First-principles data

Within HSE06 on r2SCAN geometries, an O atom (of a hydroxyl; neighbours Zn at 2.00 Å (which has 4 O), Zn at 2.03 Å (4 O), Zn at 2.04 Å (4 O); H at 0.978 Å; 0.98 Å from the defect) at interstitial H (charge +1; as a hydroxyl; nearest metals Zn at 2.3 Å, Zn at 2.6 Å, Zn at 2.6 Å, Zn at 2.7 Å and Ga at 2.8 Å) in amorphous InGaZnO4 (remark: such values missed their lab check; a learned potential made the glass) is found to have a quadrupole coupling C_Q of ¹⁷O of -5.08 MHz and a field-gradient asymmetry η of 0.33.
Within LAK on r2SCAN geometries, an O atom (bonded to 2 In, 1 Ga and 1 Zn; to 1 In, 1 Ga and 1 Zn without the defect; 3.17 Å from the defect) at interstitial H (charge -1; as a hydroxyl; nearest metals In at 2.7 Å, In at 2.8 Å, In at 2.9 Å, Ga at 2.9 Å and Zn at 3.1 Å) in amorphous mixed oxide of indium, gallium and zinc in the atomic proportions 3:1:1 (remark: such values missed their lab check; a learned potential made the glass; it may ionize in a larger cell; metals trap two of the electrons, and in HSE06 such forms are almost never as stable as charge +1; includes a lasting rearrangement of the glass; the sign means little, as η is near 1) is found to have a quadrupole coupling C_Q of ¹⁷O of 3.55 MHz.
An O atom (bonded to 3 In; 3.19 Å from the defect) at an O vacancy holding one H (charge -1; as H on metal; the missing O was bonded to 3 In and 1 Zn; nearest metals In at 1.7 Å, In at 2.0 Å, In at 2.3 Å, In at 3.5 Å and In at 3.9 Å) in amorphous In-Ga-Zn oxide (In:Ga:Zn = 10:1:1) was studied in LAK on r2SCAN geometries (remark: such values missed their lab check; a learned potential made the glass; it may ionize in a larger cell; metals trap two of the electrons, and in HSE06 such forms are almost never as stable as charge +1), where its quadrupole coupling C_Q of ¹⁷O equals -3.12 MHz.
Within DFT-r2SCAN, an O atom (bonded to 1 In, 1 Ga and 2 Zn at 1.86 to 2.43 Å) in amorphous mixed oxide of indium, gallium and zinc in the atomic proportions 5:1:3 (quenched sample no. 1, free of defects) (remark: such values missed their lab check; a learned potential made the glass) is found to have a quadrupole coupling C_Q of ¹⁷O of -2.82 MHz and a field-gradient asymmetry η of 0.33.
Within LAK on r2SCAN geometries, an O atom (bonded to 1 In, 1 Ga and 1 Zn; 3.98 Å from the defect) at an O vacancy (charge +2; the missing O was bonded to 3 Ga; nearest metals Ga at 2.5 Å, Ga at 2.6 Å, Ga at 2.8 Å, Zn at 3.5 Å and Ga at 3.6 Å) in amorphous mixed oxide of indium, gallium and zinc in the atomic proportions 1:2:1 (remark: such values missed their lab check; a learned potential made the glass; includes a lasting rearrangement of the glass) is found to have a quadrupole coupling C_Q of ¹⁷O of 4.80 MHz.
An O atom (bonded to 2 In and 2 Zn; 2.48 Å from the defect) at interstitial H (charge -1; as a hydroxyl; nearest metals Zn at 2.4 Å, Zn at 2.5 Å, In at 2.5 Å, In at 2.6 Å and In at 2.7 Å) in a-InZnO (In:Zn = 1:1) was studied in HSE06 on r2SCAN geometries (remark: such values missed their lab check; a learned potential made the glass; it may ionize in a larger cell; metals trap two of the electrons, and in HSE06 such forms are almost never as stable as charge +1; includes a lasting rearrangement of the glass), where its quadrupole coupling C_Q of ¹⁷O equals 2.10 MHz.
Within HSE06 on r2SCAN geometries, an O atom (bonded to 2 In and 1 Ga at 1.86 to 2.13 Å) (the lower in coupling of 2 such) in a-InGaO (In:Ga = 2:1) (quenched sample no. 1, free of defects) (remark: such values missed their lab check; a learned potential made the glass) is found to have a quadrupole coupling C_Q of ¹⁷O of 4.75 MHz.
Within DFT-r2SCAN, an O atom (bonded to 1 In and 3 Zn; 3.72 Å from the defect) at an O vacancy (charge 0; the missing O was bonded to 3 In and 1 Zn; nearest metals In at 1.2 Å, Zn at 2.1 Å, In at 2.3 Å, In at 3.1 Å and In at 3.2 Å) in a-InZnO (In:Zn = 1:2) (remark: such values missed their lab check; a learned potential made the glass; the structure isn't a minimum in HSE06; the sign means little, as η is near 1) is found to have a quadrupole coupling C_Q of ¹⁷O of 1.93 MHz and a field-gradient asymmetry η of 0.96.
An O atom (neighbours Ga at 1.89 Å (which has 4 O), Ga at 1.92 Å (4 O), In at 2.25 Å (5 O), In at 2.53 Å (5 O); 2.51 Å from the defect) at an O vacancy (charge +2; the missing O was bonded to 1 In and 3 Ga; nearest metals In at 2.0 Å, Ga at 2.2 Å, Ga at 2.4 Å, Ga at 2.8 Å and Ga at 3.3 Å) in a-InGaO (In:Ga = 1:5) was studied in DFT-r2SCAN (remark: such values missed their lab check; a learned potential made the glass; includes a lasting rearrangement of the glass; the sign means little, as η is near 1), where its quadrupole coupling C_Q of ¹⁷O equals 2.97 MHz and its field-gradient asymmetry η equals 0.93.
Within HSE06 on r2SCAN geometries, an O atom (bonded to 1 Ga and 3 Zn at 1.81 to 2.20 Å) in a-GaZnO (Ga:Zn = 1:5) (quenched sample no. 1, free of defects) (remark: such values missed their lab check; a learned potential made the glass) is found to have a quadrupole coupling C_Q of ¹⁷O of 3.60 MHz.
Within HSE06 on r2SCAN geometries, an O atom (bonded to 2 In and 1 Ga; 3.51 Å from the defect) at an O vacancy (charge 0; the missing O was bonded to 2 In and 1 Ga; nearest metals Ga at 1.6 Å, In at 1.8 Å, In at 1.9 Å, In at 3.1 Å and Ga at 3.3 Å) in amorphous mixed oxide of indium, gallium and zinc in the atomic proportions 4:2:3 (remark: such values missed their lab check; a learned potential made the glass) is found to have a quadrupole coupling C_Q of ¹⁷O of 5.14 MHz.
An O atom (bonded to 1 In, 1 Ga and 2 Zn at 1.93 to 2.26 Å) in amorphous mixed oxide of indium, gallium and zinc in the atomic proportions 1:3:2 (quenched sample no. 2, free of defects) was studied in HSE06 on r2SCAN geometries (remark: such values missed their lab check; a learned potential made the glass), where its quadrupole coupling C_Q of ¹⁷O equals -3.41 MHz.
An O atom (bonded to 3 In and 1 Zn at 1.96 to 2.54 Å) in amorphous mixed oxide of indium, gallium and zinc in the atomic proportions 5:1:6 (quenched sample no. 2, free of defects) was studied in LAK on r2SCAN geometries (remark: such values missed their lab check; a learned potential made the glass), where its quadrupole coupling C_Q of ¹⁷O equals -2.65 MHz.
Within DFT-r2SCAN, an O atom (bonded to 2 In and 1 Ga; 3.75 Å from the defect) at interstitial H (charge +1; as a hydroxyl; nearest metals Zn at 2.5 Å, Zn at 2.5 Å, In at 2.7 Å, Zn at 2.7 Å and In at 3.0 Å) in amorphous mixed oxide of indium, gallium and zinc in the atomic proportions 2:1:3 (remark: such values missed their lab check; a learned potential made the glass) is found to have a quadrupole coupling C_Q of ¹⁷O of 4.20 MHz and a field-gradient asymmetry η of 0.53.
Within DFT-r2SCAN, an O atom (bonded to 4 In; to 3 In without the defect; 2.33 Å from the defect) at an O vacancy holding one H (charge -1; as H on metal; the missing O was bonded to 3 In; nearest metals In at 1.9 Å, In at 2.0 Å, In at 2.4 Å, In at 2.7 Å and Zn at 4.0 Å) in a-InZnO (In:Zn = 5:1) (remark: such values missed their lab check; a learned potential made the glass; the structure isn't a minimum in HSE06; it may ionize in a larger cell; metals trap two of the electrons, and in HSE06 such forms are almost never as stable as charge +1; the sign means little, as η is near 1) is found to have a quadrupole coupling C_Q of ¹⁷O of 2.63 MHz and a field-gradient asymmetry η of 0.91.
An O atom (bonded to 4 In; 3.96 Å from the defect) at interstitial H (charge -1; as a hydroxyl; nearest metals In at 2.6 Å, In at 2.7 Å, In at 2.8 Å, In at 2.9 Å and In at 2.9 Å) in In2O3 in the amorphous phase was studied in LAK on r2SCAN geometries (remark: such values missed their lab check; a learned potential made the glass; it may ionize in a larger cell; metals trap two of the electrons, and in HSE06 such forms are almost never as stable as charge +1; includes a lasting rearrangement of the glass; the sign means little, as η is near 1), where its quadrupole coupling C_Q of ¹⁷O equals 1.35 MHz.
Within DFT-r2SCAN, an O atom (bonded to 3 Ga; 2.50 Å from the defect) at an O vacancy holding one H (charge -1; as H on metal; the missing O was bonded to 4 Ga; nearest metals Ga at 1.2 Å, Ga at 1.5 Å, Ga at 3.2 Å, Ga at 3.4 Å and Ga at 3.4 Å) in Ga2O3 in the amorphous phase (remark: such values missed their lab check; a learned potential made the glass; metals trap two of the electrons, and in HSE06 such forms are almost never as stable as charge +1) is found to have a quadrupole coupling C_Q of ¹⁷O of 5.81 MHz and a field-gradient asymmetry η of 0.38.
An O atom (bonded to 2 In and 2 Ga; to 1 In and 2 Ga without the defect; 2.60 Å from the defect) at interstitial H (charge +1; as a hydroxyl; nearest metals In at 2.6 Å, Ga at 2.8 Å, In at 2.8 Å, Ga at 3.0 Å and Ga at 3.0 Å) in a-InGaO (In:Ga = 1:1) was studied in HSE06 on r2SCAN geometries (remark: such values missed their lab check; a learned potential made the glass), where its quadrupole coupling C_Q of ¹⁷O equals 4.12 MHz.
Within DFT-r2SCAN, an O atom (bonded to 1 In, 1 Ga and 2 Zn; 2.85 Å from the defect) at an O vacancy (charge +2; the missing O was bonded to 1 In, 1 Ga and 2 Zn; nearest metals Zn at 2.0 Å, Zn at 2.3 Å, In at 2.6 Å, Ga at 2.6 Å and In at 3.3 Å) in amorphous mixed oxide of indium, gallium and zinc in the atomic proportions 3:1:2 (remark: such values missed their lab check; a learned potential made the glass) is found to have a quadrupole coupling C_Q of ¹⁷O of -2.94 MHz and a field-gradient asymmetry η of 0.27.
Within LAK on r2SCAN geometries, an O atom (bonded to 1 Ga and 3 Zn; 2.71 Å from the defect) at interstitial H (charge +1; as a hydroxyl; nearest metals Zn at 2.3 Å, Zn at 2.4 Å, Ga at 2.5 Å, Zn at 2.5 Å and Zn at 2.6 Å) in a-GaZnO (Ga:Zn = 1:2) (remark: such values missed their lab check; a learned potential made the glass) is found to have a quadrupole coupling C_Q of ¹⁷O of 2.03 MHz.
An O atom (bonded to 1 In and 3 Zn; 3.95 Å from the defect) at interstitial H (charge -1; as a hydroxyl; nearest metals Zn at 2.4 Å, Zn at 2.5 Å, Ga at 2.5 Å, Ga at 2.8 Å and In at 3.2 Å) in amorphous In-Ga-Zn oxide (In:Ga:Zn = 1:1:4) was studied in LAK on r2SCAN geometries (remark: such values missed their lab check; a learned potential made the glass; it may ionize in a larger cell; metals trap two of the electrons, and in HSE06 such forms are almost never as stable as charge +1; includes a lasting rearrangement of the glass), where its quadrupole coupling C_Q of ¹⁷O equals -1.60 MHz.
An O atom (bonded to 1 In, 2 Ga and 1 Zn; to 1 In and 2 Ga without the defect; 2.94 Å from the defect) at an O vacancy holding one H (charge +1; as H on metal; the missing O was bonded to 1 In and 2 Ga; nearest metals Ga at 2.1 Å, Ga at 2.4 Å, In at 2.7 Å, Zn at 3.2 Å and Zn at 3.2 Å) in amorphous mixed oxide of indium, gallium and zinc in the atomic proportions 2:1:2 was studied in DFT-r2SCAN (remark: such values missed their lab check; a learned potential made the glass), where its quadrupole coupling C_Q of ¹⁷O equals 2.65 MHz and its field-gradient asymmetry η equals 0.45.
An O atom (bonded to 4 In; 2.75 Å from the defect) at an O vacancy holding two H (charge +2; as one H on metal and a hydroxyl; the missing O was bonded to 3 In and 1 Zn; nearest metals Zn at 1.9 Å, In at 2.1 Å, In at 2.2 Å, In at 2.4 Å and In at 3.6 Å) in amorphous mixed oxide of indium, gallium and zinc in the atomic proportions 4:1:1 was studied in LAK on r2SCAN geometries (remark: such values missed their lab check; a learned potential made the glass), where its quadrupole coupling C_Q of ¹⁷O equals 1.49 MHz.
An O atom (bonded to 1 Ga and 3 Zn; 3.52 Å from the defect) at an O vacancy holding one H (charge -1; as H on metal; the missing O was bonded to 1 In, 1 Ga and 2 Zn; nearest metals Ga at 1.9 Å, Zn at 2.0 Å, Zn at 2.3 Å, In at 2.9 Å and Zn at 3.5 Å) in amorphous In-Ga-Zn oxide (In:Ga:Zn = 1:3:6) was studied in LAK on r2SCAN geometries (remark: such values missed their lab check; a learned potential made the glass; it may ionize in a larger cell; metals trap two of the electrons, and in HSE06 such forms are almost never as stable as charge +1), where its quadrupole coupling C_Q of ¹⁷O equals 3.15 MHz.